Task: estimate the HSE06 result for Sr3TiO5 (I4/mcm).
Answer: ε∞ 3.51, refractive index (RI) 1.87, linear birefringence 0.039, below-gap reflectance 0.093 and αe 14.8 Å³ per formula unit

Task: estimate the r2SCAN result for cervantite (antimony tetroxide) (300 K).
Answer: phonon thermal conductivity (κph) 5.7 W/mK, phonon thermal conductivity of the isotopically pure crystal 5.8 W/mK, lattice thermal conductivity κL for 100 nm grains 3.8 W/mK, phonon thermal diffusivity 2.4 mm²/s, ρc_v 2.42 MJ/(m³ K) and specific-heat-weighted anharmonic phonon linewidth in percent of frequency 1.6